A sheet of WMoSe3Te [Pmn21] (2 layers) was studied in optB88-vdW (remark: doubtful), where its ionization potential equals 5.5 eV.

the wurtzite aluminum monophosphide(112̄0) surface [P6₃mc] (film 9.7 angstroms in thickness) was studied in optB86b-vdW, where its ionization potential equals 5.9 eV.

Within GGA-PBEsol, the chalcopyrite magnesium germanium diphosphide(110) surface (film 4.1 angstroms in thickness) is found to have an ionization potential of 5.5 eV.

The (010) surface of GaAlAs2 [Pmc21] (13.8 Å film) was studied in GGA-PBEsol, where its ionization potential equals 5.1 eV.

The (001) surface of GeSiO4 [P21/c] (7.0 Å film) was studied in GGA-PBEsol, where its ionization potential equals 7.2 eV.

A sheet of Hf3ZrSe8 was studied in r²SCAN, where its ionization potential equals 6.0 eV.

A (0001)-oriented film of trigermanium tetranitride (about 8 Å thick, with arsenic in place of the outermost nitrogen) was studied in GGA-PBE, where its ionization potential equals 5.5 eV.

the CuInSSe(112̄0) surface [R3m] (film 8.0 angstroms in thickness) was studied in HSE, where its ionization potential equals 5.4 eV.

the O₅TaV(100) surface [Pmn2₁] (film 3.8 angstroms in thickness) was studied in r²SCAN, where its ionization potential equals 7.2 eV.

A sheet of tetradymite-type Bi2Te2Se [R-3m] (2 layers) was studied in PBE+D3, where its ionization potential equals 5.2 eV.

the Al₂InP₃(010) surface [Imm2] (film 11.9 angstroms in thickness) was studied in PBE+D3(BJ), where its ionization potential equals 5.6 eV.

the wurtzite mercury(II) sulfide(112̄0) surface [P6₃mc] (film 6.2 angstroms in thickness) was studied in HSE (remark: doubtful: the cells may differ in a second way, such as a distortion that only some of them made, so their differences needn't come from the stated change), where its ionization potential equals 6.4 eV. In the lab, HgS (phase not stated) shows an ionisation energy of 5.9 eV (photoelectric threshold).

Within GGA-PBEsol, the (100) surface of CdZn2S2Se [I-4m2] (5.9 Å film) is found to have an ionization potential of 5.7 eV.

A two-dimensional crystal of BiGeSbSe₂Te₂ was studied in GGA-PBEsol, where its ionization potential equals 5.6 eV.

Within GGA-PBEsol, the (010) surface of GaAlB2N4 [Cm] (4.2 Å film) is found to have an ionization potential of 5.5 eV.

The (001) surface of rock-salt RbF [Fm-3m] (17.2 Å film) was studied in PBE+D3(BJ), where its ionization potential equals 5.7 eV.

Within PBE+D3, the ordered In₀.₇₅Ga₀.₂₅P(112̄0) surface [R3m] (film 4.1 angstroms in thickness) is found to have an ionization potential of 5.3 eV.

A (0001)-oriented film of trisilicon tetranitride (about 7 Å thick, with arsenic in place of the outermost nitrogen) was studied in GGA-PBEsol, where its ionization potential equals 5.4 eV.

the ordered ZnS₀.₅Se₀.₅(101̄0) surface [P6₃mc] (film 10.3 angstroms in thickness) was studied in PBEsol+D3(BJ), where its ionization potential equals 5.6 eV.

Within PBE+D3(BJ), a two-dimensional crystal of ordered Sn₀.₅Ge₀.₅S₂ is found to have an ionization potential of 6.7 eV.

Within HSE, the (11-20) surface of PbSnSe2 [R-3m] (13.0 Å film) is found to have an ionization potential of 4.7 eV.

Within HSE, a sheet of In4Te2SeS is found to have an ionization potential of 6.1 eV.

Within vdW-DF2, a two-dimensional crystal of MoS₃Se₃W₂ [Cm] (thickness of 2 layers) (remark: doubtful) is found to have an ionization potential of 5.3 eV.

Within DFT-LDA, the C₂GaV(112̄0) surface [R3m] (film 9.8 angstroms in thickness) is found to have an ionization potential of 4.7 eV.